Pd2AgSe4 in Fd-3m, No. 227, Ag_{Se}^{0} center, 56-atom supercell, elemental reference states / DFT (r2SCAN) / formation energy 1.11 eV
Rh2Pt in I4/mmm, No. 139, Pt_{Rh}^{0} center, 27-atom cell, Pt-rich growth conditions / MS1 (remark: doubtful: it includes the strain energy of another functional's geometry) / formation energy -0.12 eV
Zr3Ni4Sb2As2 in Fmm2, No. 42, V_{Sb}^{0} center, 33-atom supercell, elemental reference states / PET-OMat-S (machine-learned potential) / formation energy 3.66 eV
In3Al5P6Sb2 in Cm, No. 8, Cu_{i}^{0} center, 48-atom supercell, elemental reference states / mBEEF (remark: doubtful: it includes the strain energy of another functional's geometry) / formation energy 1.24 eV
GaAlAs2 in Pm, neutral Al vacancy (site 3 of 3), 48-atom cell, from the pure elements / hybrid DFT (HSE06) (remark: doubtful: it includes the strain energy of another functional's geometry) / formation energy 5.06 eV
ordered Ga0.2Al0.8Sb in I-4, No. 82, Cu_{i}^{0} center, 30-atom supercell, elemental reference states / vdW-DF-cx (remark: doubtful: it includes the strain energy of another functional's geometry) / formation energy 1.76 eV
Mg2Zn3S4Se in Cm, No. 8, V_{S}^{0} center (site 4 of 4), 30-atom supercell, elemental reference states / SCAN+rVV10 (remark: doubtful: it includes the strain energy of another functional's geometry) / formation energy 4.62 eV
Ca2RhAl3 in R-3m, neutral Rh vacancy, 24-atom cell, from the pure elements / hybrid DFT (HSE06) (remark: doubtful: it includes the strain energy of another functional's geometry) / formation energy 2.70 eV
Y6FeIn2 in P-62m, No. 189, In_{Y}^{0} center (14-fold site), 27-atom supercell, elemental reference states / hybrid DFT (HSE06) (remark: doubtful: it includes the strain energy of another functional's geometry) / formation energy -0.40 eV
In2GaBAs4 in Pmm2, No. 25, Ga_{B}^{0} center, 32-atom supercell, elemental reference states / r²SCAN+D3(BJ) / formation energy -1.96 eV
WCo3Ni4 in I4/mmm, neutral W vacancy, 32-atom cell, from the pure elements / PET-OMat-S (machine-learned potential) / formation energy 1.63 eV
ordered Ba2.5Sr2.5Mg in C2/m, No. 12, V_{Sr}^{0} center (12-fold site), 36-atom supercell, elemental reference states / DFT (r2SCAN) / formation energy 1.00 eV
Ti2Al in P-62m, neutral Al vacancy, 36-atom cell, Al-rich / DFT (r2SCAN) / formation energy 3.57 eV
Ga6AsSb5 in C2, neutral Sb-on-Ga antisite (site 3 of 3), 36-atom cell, from the pure elements / DFT (r2SCAN) (remark: doubtful) / formation energy 2.04 eV
NbMoS2Se2 in P-6m2, No. 187, Se_{Mo}^{0} center, 24-atom supercell, elemental reference states / r²SCAN+D3(BJ) / formation energy 5.11 eV
CaSnN2 in R-3m, No. 166, Li_{i}^{0} center, 28-atom supercell, elemental reference states / DFT (PBEsol) / formation energy 3.13 eV